First-principles data

Crystal, Symmetry, Case, Theory, Remark, Result
CdI2-type HfS2, -, -, rev-vdW-DF2, -, formation energy from the elements -1.81 eV/atom
LaCuAl3, I4mm, -, GGA-PBE, -, a 4.304 Å; lattice parameter c 10.69 Å; crystallographic density Dx 4.753 g/cm³; avg. NN distance rNN 2.609 Å; shortest interatomic distance d_min 2.436 Å
antifluorite Mg2Pb, -, "(110) slab, film thickness 14.7 Å", r²SCAN, -, ionization potential (IP) 3.72 eV
B1 YN, -, "neutral Cu_i, 32-atom simulation cell", GGA-PBE, doubtful, net spin magnetization integrated over the cell 0.318 μB; maximum local spin moment 0.005 μB
ordered Zn0.5Cd0.5O, P4/mmm, -, GGA-PBE, -, V/N 12.1 Å³/atom
RuAsN, Pmn21, "(100) slab, film thickness 7.1 Å", GGA-PBEsol, -, avg. NN distance rNN 1.938 Å; slab thickness between the outermost nuclei 5.911 Å; shortest interatomic distance d_min 1.883 Å
BiSbSeTe2, R3m, "atomically thin sheet, 3 ML", rev-vdW-DF2, -, avg. NN distance rNN 3.034 Å; thickness between the outermost atoms 27.30 Å; average spacing between adjacent layers 10.06 Å
ordered Sn0.5Ge0.5O2, I41md, "(110) slab, film thickness 4.7 Å", GGA-PBE, -, E_vac − E_CBM 6.15 eV
In3GaAl2As2Sb4, C2, -, LDA, -, calculated bandgap 0.00 eV
Co3Ni3P4, Pmm2, "neutral V_Ni (11-fold site), 30-atom simulation cell", r²SCAN, "doubtful: the average over energy may be far from the value at the Fermi level itself, and can even change the other way", DOS within ~0.4 eV of EF 0.405 states/eV per atom
α-PbF2, Pnma, "(001) surface, 7.8 Å film", CHGNet 0.3.0 (machine-learned potential), -, surface energy γ 0.16 J m⁻²
HfPtS2Se2, Pm, -, optB88-vdW, -, V/N 22.1 Å³/atom
Pt2Si, P31m, "Ge_Si (9-fold site), on 1 of 9 sublattice sites", GGA-PBE, doubtful: it includes the strain energy of another functional's geometry, substitutional energy 1.16 eV
Zn3GaAlN4, Cc, -, PET-OMAD-S+D3(BJ) (machine-learned potential), -, formation energy from the elements -0.36 eV/atom
WMoS3Se, Cm, "atomically thin sheet, 2 ML", GGA-PBE, -, conduction-band effective mass 0.41 m_0
K2MgCrF6, I4/mmm, -, vdW-DF-cx+U, -, maximum local spin moment 3.841 μB
lonsdaleite Ge, -, "(11-20) slab, H-passivated thin film, t = 12.0 Å", HSE06, -, calculated bandgap 1.49 eV
Hf2TiSi3C6, P31m, -, GGA-PBE, -, bulk modulus B 168 GPa
Co3GaSnS2, R-3m, "Pb_Ga, on 1 of 4 sublattice sites", SevenNet-l3i5+D3(BJ) (machine-learned potential), -, substitutional energy 0.26 eV
Ti3NbN4, P4/mmm, "(110) slab, film thickness 4.3 Å", GGA-PBEsol, -, calculated bandgap 0.00 eV
AlGaB10N10As2, P1, -, r2SCAN+D3(BJ), -, V/N 12.4 Å³/atom
TiNbCo4, F-43m, "neutral Nb_Ti, 24-atom simulation cell", GGA-PBE, -, mean outward NN displacement Δr around the defect 0.009 Å; maximum host-atom displacement 0.022 Å
CoFe, -, "(110)-oriented film, ~12 Å thick, outermost Fe replaced by Mn", GGA-PBE, -, vacuum work function 4.63 eV
HfZr3N4, Pm-3m, -, GGA-PBEsol, -, DOS within ~0.4 eV of EF 0.318 states/eV per atom; Γ-point frequency of the computational cell's topmost phonon branch 509.1 cm⁻¹; HfN–ZrN mixing energy (Fm-3m endmembers as reference) 0.397 meV/atom
SrTe, -, "(110) film, about 9 Å thick, with Zn for the outermost Sr", LDA, -, calculated bandgap 0.20 eV
ilmenite-type MgGeO3, R-3, "(11-20) slab, film thickness 9.8 Å", GGA-PBE, -, ionization potential (IP) 6.91 eV
L12 AuCu3, Pm-3m, "(111) slab, film thickness 8.6 Å", GGA-PBE, -, vacuum work function 4.90 eV
La2TiMoN4, P-6m2, "S_N (next to 3 La, 1 N and 3 Ti), on 1 of 16 sublattice sites", r²SCAN, -, DOS within ~0.4 eV of EF 0.290 states/eV per atom
PtNiGe, I-4m2, "(100) slab, film thickness 7.7 Å", MACE-MPA-0 (machine-learned potential), doubtful, surface energy γ 1.17 J m⁻²
Si4C3Ge, Cm, "(010) slab, film thickness 6.4 Å", GGA-PBE, -, surface energy γ 0.94 J m⁻²
ordered In0.75Ga0.25Sb, Cm, "(010) slab, film thickness 11.5 Å", GGA-PBE, -, avg. NN distance rNN 2.776 Å; slab thickness between the outermost nuclei 9.985 Å; shortest interatomic distance d_min 2.674 Å
milotaite (PdSbSe), -, "(001) slab, film thickness 6.3 Å", PET-OMat-S (machine-learned potential), -, surface energy γ 0.40 J m⁻²